Calculated properties

Formula  Space group  System  Functional  Atomic volume [Å3/atom]
LiBiOSe  P4/nmm, No. 129  -  LDA  17
PbTi4O9  C2  -  r²SCAN  14
HgIn₄Sb₄S  R3m, No. 160  -  r²SCAN  34
LaYO₃  P2₁/m, No. 11  -  PBEsol  18
ordered Hf₀.₂₅Zr₀.₅Ti₀.₂₅O₂  I4̄2m, No. 121  +1% biaxial strain parallel to (001)  SevenNet-l3i5 (machine-learned potential)  11
Ba₂AlTaO₆  Fm3̄m, No. 225  under 2 GPa pressure  PBEsol  12
Zn4CuSi  P4/mmm  -  r²SCAN+SOC  16
Hf₂Nb₂In  I4/mmm, No. 139  -  HSE06  20